When wurtzite GaN with 25% Zn and 8.33% W on the cation sublattice (stress-free, single Ga₃₂Zn₁₂W₄N₄₈ special quasirandom structure, collective polarization reversal through the hexagonal-BN-like intermediate) is calculated with HSE06 on r2SCAN+rVV10 geometries (remark: an electronic state is unsure; a structure has almost no gap, so the k-mesh may be too coarse), the calculated band gap (at the transition state) is 0.4 eV. We ran HSE06 on r2SCAN+rVV10 geometries on wurtzite-type Zn₀.₆₇Mg₀.₃₃O containing 4.17 at.% substitutional sulfur on an anion basis (no applied stress, one quasirandom Zn₃₂Mg₁₆O₄₆S₂ supercell, lowest-energy route found for polarity inversion of 48 f.u., path unconstrained) and found that its calculated band gap (at the transition state) is 3.2 eV. We ran HSE06 on r2SCAN+rVV10 geometries on an α-In₂Se₃-type monolayer of AlInS₃ (S-Al-S-In-S from the bottom) (relaxed from a polar starting structure with the fourfold-coordinated metal at the bottom and the sixfold-coordinated one on top) (remark: not checked against measurements; another form is lower than the polar one) and found that its calculated band gap is 2.5 eV. When polar o-HfO₂ with 12.5% of the cations replaced by Y, placed by filling adjacent cation planes normal to its b axis in turn, and 3.12% of the O sites vacant for compensation (mechanically free, Hf₂₈Y₄O₆₂ cell, lowest of the unconstrained pathways found for reversing the polarization of 32 formula units) is calculated with HSE06 on r2SCAN+rVV10 geometries, the calculated band gap (at the transition state) is 5.6 eV. When GaN with dual cation substitution by Zn (16.7%) and Ti (16.7%) in the layered-hexagonal (h-BN-type) phase, layers held planar (0% biaxial strain relative to the wurtzite phase's (0001) plane, one Ga₃₂Zn₈Ti₈N₄₈ SQS cell) is calculated with HSE06 on r2SCAN+rVV10 geometries (remark: this method missed its lab check), the calculated band gap (counting any defect levels) is 2.3 eV. When Hf₀.₅Zr₀.₅O₂ + 6.25 at.% Ba + 12.5 at.% Ta (cation basis), orthorhombic Pbca, antipolar (zero stress, one Hf₁₃Zr₁₃Ta₄Ba₂O₆₄ special quasirandom structure (SQS)) is calculated with HSE06 on r2SCAN+rVV10 geometries (remark: not checked against measurements), the calculated band gap (counting any defect levels) is 4.5 eV. When monoclinic (P21/c) HfO₂ with La on 6.25% of cation sites and H on 3.12% of anion sites (zero stress, one Hf₃₀La₂O₆₂H₂ special quasirandom structure (SQS)) is calculated with HSE06 on r2SCAN+rVV10 geometries (remark: not checked against measurements), the calculated band gap (counting any defect levels) is 5.8 eV. We ran DFT (LDA) on perovskite SrZrO3 with 1 Zn for Zr and 2 Nb for Zr in 8 formula units (lowest arrangement found, stress-free, space group P-1) (remark: not checked against measurements) and found that its calculated band gap is 2.2 eV.